First-principles data

crystal  system  functional  remark  result
Ge(100)-(2×1), with one H on each dimer atom  SiH3Cl adsorbed, 1.28 nm² cell, gas at 10 Pa  transition-state theory on optB88-vdW//r²SCAN+rVV10  not checked against measurements  log10 of the equilibrium fractional coverage by the intact molecule at 250 °C, ignoring reactions -8.6
third intermediate in the aqueous cleavage of the Zr-O bond of ZrF3-OZr(OH)3 (a cluster model of ZrO2) by H2O2 (keeping its O-O bond)  3 further explicit waters, etchant at 1 mol/L, a path on which the metal first binds the new group; at this point: with the bond whole and a new group other than water on the metal  B3LYP-D4/C-PCM  -  Zr–O(leaving group) distance 2.172 angstrom